Calculated properties

Formula, Symmetry, Method, Result
CTe2Y4, C2/m, r2SCAN+rVV10, stiffness matrix element C44 60.2 GPa; stiffness matrix element C55 42.0 GPa; stiffness matrix element C66 48.2 GPa; stiffness matrix element C15 9.0 GPa; stiffness matrix element C25 -2.3 GPa; stiffness matrix element C35 -16.1 GPa
Hf3Pd2Zn4, C2/m, DFT (r2SCAN), Fermi-level density of states g(E_F) in the presence of SOC 0.50 per eV per atom
Ba3Sn5, Cmcm, DFT (r2SCAN), n(Ba 5p) per atom summed over filled states 6.0; E_F-referenced center of mass of the occupied Ba 5p partial DOS -14.08 eV; n(Sn 5s) per atom summed over filled states 1.6; E_F-referenced center of mass of the occupied Sn 5s partial DOS -7.02 eV; n(Sn 5p) per atom summed over filled states 3.1; E_F-referenced center of mass of the occupied Sn 5p partial DOS -2.25 eV
F6MnMo, P-1, hybrid DFT (HSE06), maximum absolute local magnetic moment on Mn (atomic-sphere integration) 4.22 Bohr magnetons; maximum absolute local magnetic moment on Mo (atomic-sphere integration) 1.10 Bohr magnetons
Ti2AgZn, P4mm, DFT (r2SCAN), shear modulus G 49.9 GPa; Young modulus 131 GPa; Poisson's ratio 0.31; volumetric mass density 6.86 g/cm³; bulk modulus 117 GPa; universal elastic anisotropy index 2.4
LuSn2Zn, P4/nmm, DFT (r2SCAN), volume per atom 22.3 A^3/atom
MgPt6Zn8, R-3, DFT (r2SCAN), N(E_F) 0.35 per eV per atom
SrPt2S3, P41212, DFT (r2SCAN), average Bader volume of Sr 21.3 Å^3; average Bader volume of Pt 22.8 Å^3; average Bader volume of S 23.9 Å^3
Ca2AcSbO6, Pc, DFT (r2SCAN), formation energy -2.91 eV/atom
BaMn2Sn2, I4/mmm, DFT (r2SCAN), "ħω_p 0.75 eV; r.m.s. Fermi speed 2.18 ×10⁵ m/s; ρλ 202 ×10⁻¹⁶ Ω m²; ħω_p,min 0.65 eV; ω_p,max 0.79 eV; figure of merit ρλ along the optimal transport axis 181 ×10⁻¹⁶ Ω m²"
Bi2O7Y2, Cm, r2SCAN + spin-orbit coupling, r²SCAN energy gap with spin-orbit interaction 1.92 eV
Pd2InS3, P-3m1, DFT (r2SCAN), electric field gradient V_zz at In -9.30 ×10²¹ V/m²; η_Q(In) 0.00; magnitude of C_Q(In) 174 MHz; highest-frequency In NQR line 28.9 MHz; electric field gradient V_zz at S -2.69 ×10²¹ V/m²; η_Q(S) 0.91
K2LuO8RbV2, P-3m1, DFT (r2SCAN), energy offset between the first and second valence bands 0.00 eV
Fe6AlGe, Cmmm, DFT (r2SCAN), N(E_F) 0.40 per eV per atom
Cl8Ga2Mg, C2/c, r2SCAN+rVV10, volume per atom 25.3 A^3/atom
FK6O3, P21/m, DFT (r2SCAN), volume per atom 21.7 A^3/atom